Simulation summary

HSE12 predicts that Al2SeSTe [Cc, monoclinic] has a median energy of the optical transitions of 6.769 eV.
r²SCAN predicts that a tetragonal SnTiZr(100) slab [I4/mmm, No. 139] (d$_{slab}$ = 4.0 Å) has a theoretical band gap of 0.00 eV.
WC predicts that the (110) surface of YPd2Sn [Fm-3m] (7.1 Å film) has a surface energy of 1.24 J/m².
LDA gives a neutral Po-on-Pb antisite in PbPo [Fm-3m] (32-atom cell, Po-rich) (remark: doubtful) a defect formation energy of 0.24 eV.